Calculated properties

MnCuPt8Pd6 (#65); PET-OMat-S (machine-learned potential); bulk modulus 186 GPa
MgCd2S3(10-10) slab (#164), 13.1 Å thick; HSE06; electron affinity 4.79 eV